Simulation summary

TASK run on gallium substituting for hafnium near the interface of amorphous HfO2 on amorphous InGa3Zn2O8, layer: amorphous HfO2, distance from interface 1: 1.9 Å, bonded atoms: 6 O (remark: one site in one model; shallow levels aren't counted) finished: stable charge with the Fermi level at the VBM of amorphous InGa3Zn2O8 = 1 e, stable charge with the Fermi level at the CBM of amorphous InGa3Zn2O8 = -1 e
TASK run on interstitial Cl near the a-Al2O3/a-InGa3Zn2O8 interface, a-InGa3Zn2O8, 1.3 Å from interface 2, neighbours 1 Ga + 1 In + 1 Zn at q = +1, 1 Ga + 1 Zn at q = -1 (remark: one site in one model; shallow levels aren't counted; includes a wider rearrangement of the stack; the defect moves or rebonds away from this site) finished: stable charge with the Fermi level at the VBM of amorphous InGa3Zn2O8 = 1 e, stable charge with the Fermi level at the CBM of amorphous InGa3Zn2O8 = -1 e